- Co2NiSi6 in P-3m1, (11-20) surface, 5.7 Å film: DFT (PBEsol) mean nearest-neighbor separation 2.282 angstrom, z_max − z_min of the slab's atomic positions 3.837 angstrom, shortest nearest-neighbor distance 2.265 angstrom
- NaScZn4N4 in P2/m, (100) surface, 5.8 Å film: DFT (PBEsol) mean nearest-neighbor separation 2.045 angstrom, z_max − z_min of the slab's atomic positions 4.086 angstrom, shortest nearest-neighbor distance 1.932 angstrom
- TiNiGe2 in Pmn21, no. 31, (100) slab, 7.7-Å-thick slab: r2SCAN meta-GGA mean nearest-neighbor separation 2.456 angstrom, z_max − z_min of the slab's atomic positions 6.126 angstrom, shortest nearest-neighbor distance 2.335 angstrom
- BN in F-43m, (110) surface, 16.6 Å film: DFT (PBE) mean nearest-neighbor separation 1.545 angstrom, z_max − z_min of the slab's atomic positions 15.38 angstrom, shortest nearest-neighbor distance 1.460 angstrom
- NiAu in C2/m, no. 12, (001) slab, 12.9-Å-thick slab: DFT (PBEsol) mean nearest-neighbor separation 2.523 angstrom, z_max − z_min of the slab's atomic positions 11.34 angstrom, shortest nearest-neighbor distance 2.425 angstrom
- Zr, (11-20) film, about 8 Å thick, with Nb for the outermost Zr: DFT (PBEsol) mean nearest-neighbor separation 2.748 angstrom, geometric thickness (center to center of the outermost atoms) 5.318 angstrom, nearest-neighbor distance between a substituted site and the rest of the film 2.662 angstrom
- InGaPSb in R3m, no. 160, (11-20) slab, 4.2-Å-thick slab: DFT (PBEsol) mean nearest-neighbor separation 2.445 angstrom, z_max − z_min of the slab's atomic positions 3.205 angstrom, shortest nearest-neighbor distance 2.294 angstrom
- Ag2CuSn in Pmmn, no. 59, (100) slab, 7.1-Å-thick slab: DFT (PBE) mean nearest-neighbor separation 2.862 angstrom, z_max − z_min of the slab's atomic positions 5.022 angstrom, shortest nearest-neighbor distance 2.803 angstrom
- FeB-type YNi, (010) slab, 4.1-Å-thick slab: DFT (PBEsol) mean nearest-neighbor separation 2.458 angstrom, z_max − z_min of the slab's atomic positions 2.088 angstrom, shortest nearest-neighbor distance 2.293 angstrom
- BeGePAs in R3m, no. 160, (11-20) slab, 3.8-Å-thick slab: DFT (PBE) mean nearest-neighbor separation 2.196 angstrom, z_max − z_min of the slab's atomic positions 2.502 angstrom, shortest nearest-neighbor distance 2.161 angstrom
- WCrSi4 in C2/m, no. 12, (010) slab, 9.4-Å-thick slab: DFT (PBEsol) (remark: doubtful) mean nearest-neighbor separation 2.463 angstrom, z_max − z_min of the slab's atomic positions 7.853 angstrom, shortest nearest-neighbor distance 2.385 angstrom
- InGaAl2S6 in Cm, no. 8, (010) slab, 5.5-Å-thick slab: DFT (PBEsol) mean nearest-neighbor separation 2.252 angstrom, z_max − z_min of the slab's atomic positions 6.558 angstrom, shortest nearest-neighbor distance 2.178 angstrom
- Sb2STe2 in R3m, no. 160, freestanding sheet, 2L: PBE+D3(BJ) mean nearest-neighbor separation 2.899 angstrom, geometric thickness (center to center of the outermost atoms) 16.82 angstrom, mean interlayer spacing ⟨d⟩ 9.688 angstrom
- α-NaAlO2, (11-20) slab, 5.7-Å-thick slab: DFT (PBEsol) mean nearest-neighbor separation 1.931 angstrom, z_max − z_min of the slab's atomic positions 5.341 angstrom, shortest nearest-neighbor distance 1.775 angstrom
- Ga2SbBi in R3m, no. 160, (11-20) slab, 6.7-Å-thick slab: DFT (PBE) mean nearest-neighbor separation 2.716 angstrom, z_max − z_min of the slab's atomic positions 5.103 angstrom, shortest nearest-neighbor distance 2.684 angstrom
- Ru2GeSi in P21, no. 4, (100) slab, 9.5-Å-thick slab: DFT (PBEsol) mean nearest-neighbor separation 2.432 angstrom, z_max − z_min of the slab's atomic positions 8.060 angstrom, shortest nearest-neighbor distance 2.376 angstrom